DFT results

Crystal & Symmetry & Case & Method & Remark & Result & experiment \\
\hline
double perovskite cesium sodium scandium chloride(111) & - & - & r2SCAN+rVV10 & about 1.4 eV more on a face of like energy & electron affinity (semilocal DFT) 1.72 eV; ionization potential (semilocal DFT) 6.12 eV & - \\
Mg$_8$Hg$_3$BeSe$_{12}$(111) & P1, triclinic & - & r2SCAN meta-GGA & - & surface energy per unit area 0.54 J/m2 & - \\
HfGeSe$_3$ & Pnma, orthorhombic & temperature: 700, phases: crystal & r2SCAN+rVV10 & - & mean atomic volume of the crystalline phase from first-principles MD at 700 K 26.82 Å³/atom & - \\
rhombohedral aluminum carbide(0001) & - & - & band alignment in G0W0 (on r2SCAN's bands) & - & G0W0 ionization potential 4.99 eV; EA (G0W0) 2.59 eV & - \\
zinc-blende cadmium selenide & - & - & r2SCAN meta-GGA & - & ρ$_{calc}$ 5.51 g/cm3; energy of cohesion 2.56 eV atom⁻¹ & density 5.7 g/cm³ (zincblende, 300 K); CdSe (P63mc): cohesive energy 2.46 eV per atom (Born-Haber cycle) \\
YAgS2 & R3m & - & HSE06+D3 & - & calculated minimum direct band gap 3.42 eV; ρ$_{calc}$ 4.77 g/cm3; formation energy ΔE$_{cp}$ relative to the most competing phases 58 meV/atom & - \\
ZnGaPbBi$_3$ & Imm2, orthorhombic & - & r2SCAN+rVV10 & - & enthalpy of formation 0.12 eV atom⁻¹ & - \\
Be4Te3Se & P-4m2 & (114) surface & r2SCAN+rVV10 & - & ionisation energy 5.63 eV & - \\